Simulation summary

| Compound | Space group | Case | Method | Remark | Substitution energy [eV] |
|---|---|---|---|---|---|
| triclinic BiSe$_4$Te | P$\bar{1}$ | $\mathrm{Pb_{Bi}}$ defect, 1 in 6 | DFT (LDA) | doubtful: it includes the strain energy of another functional's geometry | 0.08 |
| SnSiGe2 | P3m1 | Al substituting for Sn (site 1 of 4), 1 in 12 | SevenNet-0 (machine-learned potential) | - | -0.40 |
| monoclinic Al$_2$N$_4$SnZn | Pm | $\mathrm{In_{Sn}}$ defect, 1 in 4 | DFT-HSE06 | - | 1.43 |
| monoclinic C$_4$TaWZr$_2$ | P2/m | $\mathrm{Mo_{Ta}}$ defect, 1 in 4 | DFT-HSE06 | - | 1.71 |